* Mg3CuAg4 in C222: PET-OMAD-S (machine-learned potential) E_form -0.14 eV atom⁻¹
* triclinic ordered Sc0.375In0.125Ga0.5N in #1: PET-MAD-S 1.6 (machine-learned potential) E_form -1.01 eV atom⁻¹
* monoclinic ordered SnSe0.375S0.625 in #8: r²SCAN (remark: doubtful: it includes the strain energy of another functional's geometry) E_form -0.46 eV atom⁻¹
* NaCl-type magnesium telluride: r²SCAN+SOC (remark: doubtful: it includes the strain energy of another functional's geometry) E_form -0.97 eV atom⁻¹; vs experiment: MgTe (phase not stated): formation enthalpy -50 kcal/mol, or -1.08 eV/atom (298 K)
* NiRu in P4/mmm: AM05 E_form 0.17 eV atom⁻¹
* Ti2Nb2CN3 in I4/mmm: LDA E_form -1.58 eV atom⁻¹
* monoclinic TaTi2Se6 in #12, two-dimensional structure, 1 layer thick: rVV10 E_form -0.87 eV atom⁻¹
* TaNbWS6 in Cm, sheet, 1 layer: PBE+D3(BJ) E_form -1.00 eV atom⁻¹